Computed values

- I4/mmm Ba2ZrO4(110) on Cmc21 Si2N2O(100), fit 2: r²SCAN+rVV10 with HSE06 band edges valence band offset (film relative to the substrate) 0.264 eV, conduction band offset (film relative to the substrate) -1.78 eV
- I41/a ZrGeO4(112) on P63/mmc InSe(0001), fit 2: r²SCAN+rVV10 with HSE06 band edges valence band offset (film relative to the substrate) -3.05 eV, conduction band offset (film relative to the substrate) 1.65 eV